Computed values

r²SCAN+rVV10 run on CsK₂BSe₃ (Pmmn) finished: main component Vzz of the EFG tensor at Cs = -8.55 ×10²¹ V/m², cesium electric field gradient (EFG) asymmetry parameter = 0.08, magnitude of the Cs quadrupole coupling constant = 0.709 MHz, highest-frequency Cs NQR line = 0.152 MHz, main component Vzz of the EFG tensor at K = 1.89 ×10²¹ V/m², potassium electric field gradient (EFG) asymmetry parameter = 0.23